Computed values

| crystal | space group | theory | computed electronic band gap [eV] |
|---|---|---|---|
| BGaAl3As5 | Imm2 | r²SCAN+rVV10 | 1.02 |